DFT results

ωB97M-V/SMD//B3LYP-D4 run on Ga-As bond breaking by acid hydrolysis (H3O⁺, aqueous) in the GaCl2(H2O)-AsH2 cluster model of GaAs, explicit solvation by 3 extra waters, 1 molar etchant, hydrolytic mechanism (remark: this method missed its lab check; includes the metal's uptake of water; the metal may hold too few waters) finished: electronic energy change on forming the reactant complex from the isolated reactants = -46.3 kJ mol⁻¹, electronic energy of the first transition state relative to the separated reactants (H transfer) = 7.8 kJ/mol, electronic energy of the intermediate relative to the separated reactants (with the bond whole and no new group other than water on the metal) = -30.2 kJ/mol, ΔE_elec of the Ga–As bond-breaking transition state TS2 vs. separated reactants = -25.3 kJ mol⁻¹, electronic energy change from the isolated reactants to the product complex = -35.7 kJ mol⁻¹
ωB97M-V/SMD//B3LYP-D4 run on aqueous-phase scission of the Si-C linkage by NH2O⁻ in the Si(OH)3-CH3 cluster representing an organosilicate low-κ dielectric, plus 3 explicit H2O, etchant conc. 1 M, proceeding associatively (remark: this method missed its lab check) finished: electronic energy change on forming the reactant complex from the isolated reactants = -83.9 kJ mol⁻¹, electronic energy change from the separated reactants to the first transition state (forming the Si-O bond) = -40.7 kJ mol⁻¹, E_elec rel. to isolated reactants (INT, adduct) = -56.4 kJ mol⁻¹, ΔE(TS2, Si–C cleavage + H transfer) vs. separated reactants = 71.8 kJ mol⁻¹, electronic energy change from the isolated reactants to the product complex = -152.1 kJ mol⁻¹
ωB97M-V/SMD//B3LYP-D4 run on HF2⁻-mediated Si–N bond scission in the SiCN model cluster Si(OH)3-N(CH3)2 in water, plus 3 explicit H2O, etchant conc. 1 M, proceeding associatively (remark: this method missed its lab check) finished: electronic energy change on forming the reactant complex from the isolated reactants = -83.4 kJ mol⁻¹, electronic energy change from the separated reactants to the first transition state (forming the Si-F bond) = -67.4 kJ mol⁻¹, E_elec rel. to isolated reactants (INT, adduct) = -127.6 kJ mol⁻¹, ΔE(TS2, Si–N cleavage + H transfer) vs. separated reactants = -107.7 kJ mol⁻¹, electronic energy change from the isolated reactants to the product complex = -141.7 kJ mol⁻¹
ωB97M-V/SMD//B3LYP-D4 run on aqueous-phase Si–F cleavage through H3PO4 attack on a Si(SiH3)3–F cluster representing silicon after halogen etching, plus 3 explicit H2O, etchant conc. 1 M, proceeding associatively (remark: this method missed its lab check) finished: electronic energy change on forming the reactant complex from the isolated reactants = -42.3 kJ mol⁻¹, electronic energy change from the isolated reactants to the first TS (silicon–oxygen bond formation and hydrogen transfer) = -17.4 kJ mol⁻¹, E_elec rel. to isolated reactants (INT, adduct) = -17.0 kJ mol⁻¹, ΔE(TS2, Si–F cleavage + H transfer) vs. separated reactants = -3.1 kJ mol⁻¹, electronic energy change from the isolated reactants to the product complex = -31.8 kJ mol⁻¹
ωB97M-V/SMD//B3LYP-D4 run on the aqueous cleavage of the Si-Si bond of Si(SiH3)F2-SiH3 (a cluster model of silicon) by water (helped by H3PO4), 3 further explicit waters, etchant at 1 mol/L, associative path (remark: this method missed its lab check) finished: electronic energy change on forming the reactant complex from the isolated reactants = -43.1 kJ mol⁻¹, electronic energy change from the isolated reactants to the first TS (silicon–oxygen bond formation and hydrogen transfer) = 4.5 kJ mol⁻¹, E_elec rel. to isolated reactants (INT, adduct) = -29.1 kJ mol⁻¹, electronic energy of the second transition state relative to the separated reactants (Si-Si breaks and 2 H transfers) = 36.5 kJ/mol, electronic energy change from the isolated reactants to the product complex = -149.0 kJ mol⁻¹
ωB97M-V/SMD//B3LYP-D4 run on oxidation of a model Si(100) site by HO2⁻ in water (Si-Si bond of SiH2-Si, edge of a Si10 cage with H caps), stepwise oxidative pathway, 1 M etchant, 3 added explicit waters (remark: this method missed its lab check) finished: electronic energy change on forming the reactant complex from the isolated reactants = -34.1 kJ mol⁻¹, electronic energy change from the separated reactants to the first transition state (forming the Si-O bond) = -22.2 kJ mol⁻¹, E_elec rel. to isolated reactants (INT, adduct) = -47.5 kJ mol⁻¹, electronic energy of the second transition state relative to the separated reactants (Si-O forms, Si-Si breaks and O-O breaks) = -12.3 kJ/mol, electronic energy change from the isolated reactants to the product complex = -520.7 kJ mol⁻¹
ωB97M-V/SMD//B3LYP-D4 run on GeH2(GeH3)–OH + HCl reaction in water (Ge–O cleavage, cluster model of Ge), 3 additional explicit water molecules, 1 M preassociated etchant, associative pathway (remark: this method missed its lab check) finished: electronic energy change on forming the reactant complex from the isolated reactants = -43.3 kJ mol⁻¹, TS1 electronic energy relative to infinitely separated reactants (Ge-Cl bond forming, 2 H transfers) = -24.9 kJ mol⁻¹, E_elec rel. to isolated reactants (INT, adduct) = -58.5 kJ mol⁻¹, electronic energy change from the isolated reactants to the product complex = -58.6 kJ mol⁻¹
ωB97M-V/SMD//B3LYP-D4 run on SiON wet-etch step in which HF cleaves the Si-N bond of the model cluster Si(OSiH3)2(OH)-NHSiH3 in water, plus 3 explicit H2O, etchant conc. 1 M, proceeding associatively (remark: this method missed its lab check) finished: electronic energy change on forming the reactant complex from the isolated reactants = -28.5 kJ mol⁻¹, electronic energy change from the isolated reactants to the first TS (silicon–fluorine bond formation and hydrogen transfer) = -11.0 kJ mol⁻¹, ΔE_el (separated reactants → INT1 adduct) = -33.0 kJ mol⁻¹, electronic energy of TS2 (H transfer) relative to the separated reactants = -27.5 kJ mol⁻¹, electronic energy of the second reaction intermediate (adduct) measured from the reactants at infinite separation = -78.8 kJ mol⁻¹, E_elec(TS3, Si–N cleavage) − ΣE_elec(isolated reactants) = -62.6 kJ mol⁻¹
ωB97M-V/SMD//B3LYP-D4 run on the aqueous cleavage of the Ge-O bond of GeCl(OH)2-OGeH3 (a cluster model of GeO2) by HCl, 3 further explicit waters, etchant at 1 mol/L, its parts already together, associative path (remark: this method missed its lab check) finished: electronic energy change on forming the reactant complex from the isolated reactants = -54.0 kJ mol⁻¹, electronic energy change from the separated reactants to the first transition state (forming the Ge-Cl bond) = -33.1 kJ mol⁻¹, ΔE_el (separated reactants → INT1 adduct) = -41.7 kJ mol⁻¹, electronic energy of TS2 (H transfer) relative to the separated reactants = -35.2 kJ mol⁻¹, electronic energy of the second reaction intermediate (adduct) measured from the reactants at infinite separation = -45.0 kJ mol⁻¹, E_elec(TS3, Ge–O cleavage) − ΣE_elec(isolated reactants) = -30.9 kJ mol⁻¹
ωB97M-V/SMD//B3LYP-D4 run on the aqueous cleavage of the Si-N bond of SiF3-NHSiH3 (a cluster model of silicon nitride) by water (helped by F⁻), 3 further explicit waters, etchant at 1 mol/L, associative path (remark: this method missed its lab check) finished: electronic energy change on forming the reactant complex from the isolated reactants = -36.5 kJ mol⁻¹, electronic energy change from the separated reactants to the first transition state (forming the Si-F bond) = -33.0 kJ mol⁻¹, ΔE_el (separated reactants → INT1 adduct) = -106.0 kJ mol⁻¹, electronic energy of TS2 (Si–O bond formation) relative to separated reactants = -72.9 kJ mol⁻¹, electronic energy of the second reaction intermediate (adduct) measured from the reactants at infinite separation = -84.8 kJ mol⁻¹, electronic energy change from the separate reactants to transition state 3 (2 hydrogen transfers) = -61.9 kJ mol⁻¹
ωB97M-V/SMD//B3LYP-D4 run on wet-etch step in which aqueous F⁻ breaks the Ge-O bond of the GeO2 cluster model GeCl(OH)2-OGeH3, plus 3 explicit H2O, etchant conc. 1 M, proceeding associatively (remark: this method missed its lab check) finished: electronic energy change on forming the reactant complex from the isolated reactants = -62.9 kJ mol⁻¹, electronic energy change from the separated reactants to the first transition state (forming the Ge-F bond) = -51.9 kJ mol⁻¹, ΔE_el (separated reactants → INT1 adduct) = -89.1 kJ mol⁻¹, electronic energy of TS2 (Ge–O bond formation) relative to separated reactants = -55.2 kJ mol⁻¹, electronic energy of the second reaction intermediate (adduct) measured from the reactants at infinite separation = -62.5 kJ mol⁻¹, electronic energy change from the separate reactants to transition state 3 (2 hydrogen transfers) = -28.5 kJ mol⁻¹
ωB97M-V/SMD//B3LYP-D4 run on Ge–N bond scission by HF(aq) in the Ge(OH)3-NH2 cluster model of an oxidized Ge nitride surface, plus 3 explicit H2O, etchant conc. 1 M, proceeding associatively (remark: this method missed its lab check) finished: electronic energy change on forming the reactant complex from the isolated reactants = -65.1 kJ mol⁻¹, electronic energy change from the separated reactants to the first transition state (forming the Ge-F bond) = -55.9 kJ mol⁻¹, E_elec rel. to isolated reactants (INT, adduct) = -112.3 kJ mol⁻¹, electronic energy change from the isolated reactants to the product complex = -114.9 kJ mol⁻¹
ωB97M-V/SMD//B3LYP-D4 run on aqueous cleavage of the Si-Si bond of Si(OH)-Si across the dimer of a nine-atom cage cut from Si(100) and capped with H (a cluster model of silicon) by HF, plus 3 explicit H2O, etchant conc. 1 M, proceeding associatively (remark: this method missed its lab check) finished: electronic energy change on forming the reactant complex from the isolated reactants = -32.8 kJ mol⁻¹, TS1 electronic energy relative to infinitely separated reactants (Si-F bond forming, 2 H transfers) = -2.5 kJ mol⁻¹, ΔE_el (separated reactants → INT1 adduct) = -8.0 kJ mol⁻¹, relative electronic energy of TS2 (Si–Si scission, separated reactants = 0) = 0.5 kJ mol⁻¹, electronic energy change from the isolated reactants to the second intermediate (bond cleaved, center bearing a new group) = -3.5 kJ mol⁻¹, electronic energy change from the separate reactants to transition state 3 (2 hydrogen transfers) = 14.6 kJ mol⁻¹
ωB97M-V/SMD//B3LYP-D4 run on aqueous cleavage of the Zn-O bond of Zn(OH)(H2O)2-OZn(OH)(H2O)2 (a cluster model of an oxide of In, Ga, Zn or Sn, such as IGZO or ITO) by H2O2 (keeping its O-O bond), 3 additional explicit water molecules, 1 M etchant, pathway in which the metal first binds the incoming group (remark: this method missed its lab check; includes the metal's uptake of water; the metal may hold too few waters; forms with a further bridge, which can be much lower, were left out) finished: electronic energy change on forming the reactant complex from the isolated reactants = -85.2 kJ mol⁻¹, TS1 electronic energy relative to infinitely separated reactants (Zn-O bond forming, 2 H transfers) = -46.6 kJ mol⁻¹, ΔE_el of the intermediate vs. separated reactants (scissile bond intact, new non-aqua ligand on the metal) = -74.7 kJ mol⁻¹, ΔE_elec of the Zn–O bond-breaking transition state TS2 vs. separated reactants = -48.5 kJ mol⁻¹, electronic energy change from the isolated reactants to the product complex = -56.8 kJ mol⁻¹
ωB97M-V/SMD//B3LYP-D4 run on aqueous oxidation of the Si-H bond of Si(OSiH3)(SiH3)2-H (a cluster model of silicon's native oxide) by H2O2, stepwise oxidative pathway, 1 M etchant, 3 added explicit waters (remark: this method missed its lab check) finished: electronic energy change on forming the reactant complex from the isolated reactants = -25.9 kJ mol⁻¹, TS1 electronic energy relative to infinitely separated reactants (Si-O bond forming, 2 H transfers) = 19.0 kJ mol⁻¹, E_elec rel. to isolated reactants (INT, adduct) = 16.7 kJ mol⁻¹, electronic energy of the second transition state relative to the separated reactants (H-O forms, Si-H breaks, O-O breaks and H transfer) = 76.1 kJ/mol, electronic energy change from the isolated reactants to the product complex = -476.0 kJ mol⁻¹
ωB97M-V/SMD//B3LYP-D4 run on the aqueous oxidation of the In-P bond of In(OH)2(H2O)-PH2 (a cluster model of InP) by Br2, 3 further explicit waters, etchant at 1 mol/L (remark: this method missed its lab check; includes the metal's uptake of water; the metal may hold too few waters) finished: electronic energy change on forming the reactant complex from the isolated reactants = -63.0 kJ mol⁻¹, electronic energy change from the isolated reactants to the product complex = -376.8 kJ mol⁻¹
ωB97M-V/SMD//B3LYP-D4 run on aqueous-phase Si–O bond scission by HF + H3O⁺ in the SiO2 model cluster Si(OSiH3)2(OH)-OH, 3 additional explicit water molecules, 1 M preassociated etchant, associative pathway (remark: this method missed its lab check) finished: electronic energy change on forming the reactant complex from the isolated reactants = -43.8 kJ mol⁻¹, electronic energy change from the isolated reactants to the first TS (silicon–fluorine bond formation and hydrogen transfer) = -13.7 kJ mol⁻¹, ΔE_el (separated reactants → INT1 adduct) = -37.7 kJ mol⁻¹, electronic energy of TS2 (H transfer) relative to the separated reactants = -36.2 kJ mol⁻¹, electronic energy of the second reaction intermediate (adduct) measured from the reactants at infinite separation = -42.9 kJ mol⁻¹, electronic energy of the third transition state (hydrogen transfer) with respect to the separated reactants = -28.4 kJ mol⁻¹
ωB97M-V/SMD//B3LYP-D4 run on the aqueous cleavage of the Si-F bond of Si(OSiH3)2(OH)-F (a cluster model of fluorinated SiO2) by water, 3 further explicit waters, in pure water, associative path (remark: this method missed its lab check) finished: electronic energy change on forming the reactant complex from the isolated reactants = -37.5 kJ mol⁻¹, electronic energy change from the separated reactants to the first transition state (forming the Si-O bond) = -13.9 kJ mol⁻¹, ΔE_el (separated reactants → INT1 adduct) = -25.9 kJ mol⁻¹, ΔE_elec of transition state TS2 (3-fold H transfer) vs. separated reactants = 5.9 kJ mol⁻¹, electronic energy of the second reaction intermediate (adduct) measured from the reactants at infinite separation = -16.6 kJ mol⁻¹, electronic energy of the third transition state relative to the separated reactants (Si-F breaks and 2 H transfers) = 7.2 kJ/mol
ωB97M-V/SMD//B3LYP-D4 run on the aqueous cleavage of the Si-O bond of SiF3-OB(OH)2 (a cluster model of borosilicate glass) by water (helped by H3PO4), 3 further explicit waters, etchant at 1 mol/L, associative path (remark: this method missed its lab check) finished: electronic energy change on forming the reactant complex from the isolated reactants = -42.7 kJ mol⁻¹, electronic energy change from the separated reactants to the first transition state (forming the Si-O bond) = -38.1 kJ mol⁻¹, ΔE_el (separated reactants → INT1 adduct) = -47.0 kJ mol⁻¹, electronic energy of TS2 (H transfer) relative to the separated reactants = -41.0 kJ mol⁻¹, electronic energy of the second reaction intermediate (adduct) measured from the reactants at infinite separation = -55.0 kJ mol⁻¹, electronic energy of the third transition state (hydrogen transfer) with respect to the separated reactants = -29.1 kJ mol⁻¹
ωB97M-V/SMD//B3LYP-D4 run on aqueous oxidation of the Si-H bond of SiH-H on an edge of a ten-atom cage cut from silicon and capped with H, as on a (100) face (a cluster model of silicon) by peracetic acid, stepwise oxidative pathway, 1 M etchant, 3 added explicit waters (remark: this method missed its lab check) finished: electronic energy change on forming the reactant complex from the isolated reactants = -33.8 kJ mol⁻¹, TS1 electronic energy relative to infinitely separated reactants (Si-O bond forming, 2 H transfers) = 36.8 kJ mol⁻¹, E_elec rel. to isolated reactants (INT, adduct) = 34.6 kJ mol⁻¹, electronic energy of the second transition state relative to the separated reactants (H-O forms, Si-H breaks, O-O breaks and H transfer) = 78.7 kJ/mol, electronic energy change from the isolated reactants to the product complex = -459.5 kJ mol⁻¹
ωB97M-V/SMD//B3LYP-D4 run on HO2⁻ oxidation of the germanium–hydrogen bond of GeH(GeH3)2-H, a cluster representing germanium, in aqueous medium, concerted oxidation with 2 additional explicit waters, etchant concentration 1 mol L⁻¹ (remark: this method missed its lab check) finished: electronic energy change on forming the reactant complex from the isolated reactants = -25.2 kJ mol⁻¹, electronic energy change from the isolated reactants to the product complex = -386.0 kJ mol⁻¹
ωB97M-V/SMD//B3LYP-D4 run on aqueous cleavage of the B-N bond of B(NH2)(OH)-NHB(NH2)2 (a cluster model of boron nitride) by HF2⁻, plus 3 explicit H2O, etchant conc. 1 M, proceeding associatively (remark: this method missed its lab check) finished: electronic energy change on forming the reactant complex from the isolated reactants = -48.2 kJ mol⁻¹, electronic energy change from the separated reactants to the first transition state (forming the B-F bond) = -24.8 kJ mol⁻¹, ΔE_el (separated reactants → INT1 adduct) = -86.1 kJ mol⁻¹, electronic energy of TS2 (H transfer) relative to the separated reactants = -22.3 kJ mol⁻¹, electronic energy of the second reaction intermediate (adduct) measured from the reactants at infinite separation = -27.0 kJ mol⁻¹, electronic energy of the third transition state (hydrogen transfer) with respect to the separated reactants = -27.4 kJ mol⁻¹
ωB97M-V/SMD//B3LYP-D4 run on Si–O bond rupture by aqueous OH⁻ attack on borosilicate glass modeled as the Si(OH)3–OB(OH)3⁻ cluster, plus 3 explicit H2O, etchant conc. 1 M, proceeding associatively (remark: this method missed its lab check; continuum solvation is poor at so high a charge) finished: electronic energy change on forming the reactant complex from the isolated reactants = -75.4 kJ mol⁻¹, electronic energy change from the separated reactants to the first transition state (forming the Si-O bond) = -28.5 kJ mol⁻¹, E_elec rel. to isolated reactants (INT, adduct) = -51.1 kJ mol⁻¹, ΔE(TS2, Si–O cleavage + H transfer) vs. separated reactants = -22.4 kJ mol⁻¹, electronic energy change from the isolated reactants to the product complex = -76.9 kJ mol⁻¹
ωB97M-V/SMD//B3LYP-D4 run on Si–N bond rupture in the Si(OSiH3)(NH2)2-NHSiH3 cluster model of silicon oxynitride on reaction with H2O in aqueous medium, in neat water with 3 additional explicit waters, associative route (remark: this method missed its lab check) finished: electronic energy change on forming the reactant complex from the isolated reactants = -38.0 kJ mol⁻¹, electronic energy change from the separated reactants to the first transition state (forming the Si-O bond) = 33.4 kJ mol⁻¹, ΔE_el (separated reactants → INT1 adduct) = -77.3 kJ mol⁻¹, electronic energy of TS2 (H transfer) relative to the separated reactants = -23.8 kJ mol⁻¹, electronic energy of the second reaction intermediate (adduct) measured from the reactants at infinite separation = -30.1 kJ mol⁻¹, electronic energy of the third transition state (hydrogen transfer) with respect to the separated reactants = -25.0 kJ mol⁻¹